| crystal | symmetry | method | result |
|---|---|---|---|
| Ba2InGe | P21/m | r2SCAN | average net Bader charge per Ba atom 1.17 e; average net Bader charge per In atom -0.84 e; average net Bader charge per Ge atom -1.50 e |
| SrSeO3 (strontium selenite) | Pnma | r2SCAN | V_zz at the Sr nucleus -3.96 ×10²¹ V/m²; electric field gradient asymmetry η at the strontium nucleus 0.30; magnitude of e²qQ/h at the Sr site 29.2 MHz; frequency of the uppermost Sr NQR line 4.83 MHz; V_zz at the Se nucleus -35.0 ×10²¹ V/m²; electric field gradient asymmetry η at the selenium nucleus 0.03 |
| Na2BiNi2O6 | C2/m | HSE06 | theoretical min. direct gap 0.36 eV |
| Cs3TiCl7 | P4/mbm | r2SCAN+rVV10 | valence-band hole effective mass within the ab plane 5.3 mₑ; c-axis hole mass m_h,c 3.1 mₑ |
| SrAg10In2 | Fmmm | r2SCAN | L* 92; a* (CIELAB colour) -1; CIELAB b* 3; metric chroma C*_ab 3 |
| AgPuF6 | P-31c | r2SCAN shifted to the HSE06 gap | refractive index at 589 nm (E ⊥ c) 2.63; refractive index along the c axis at 589 nm 3.23 |
| MoCo2Ir | Cmcm | r2SCAN | ħω_p 2.89 eV; Fermi-surface rms average of v_F 2.83 ×10⁵ m/s; λ × ρ_0 19.1 ×10⁻¹⁶ Ω m²; smallest principal plasma frequency 2.80 eV; largest principal value of ω_p 3.04 eV; electrical resistivity times electron mean free path (ρ·λ) for transport along the best axis 16.2 ×10⁻¹⁶ Ω m² |
| Sr3RhZn | Pmmn | r2SCAN | average net Bader charge per Sr atom 1.15 e; average net Bader charge per Rh atom -2.19 e; average net Bader charge per Zn atom -1.25 e |